HISS predicts that an O vacancy with added H near the interface of monoclinic HfO2(001) on amorphous SiO2 (2.5 Å into the monoclinic HfO2 from interface 1) (remark: one site in one model; a metastable level in HSE06; the passivant doesn't stay bonded at the defect; a nearby site is lower; a lower state of another sort isn't counted; its depth differs with its charge; the same calculation in HSE06 missed its lab check) has a trap energy above the monoclinic HfO2 valence band, +2/+1 transition of 2.69 eV.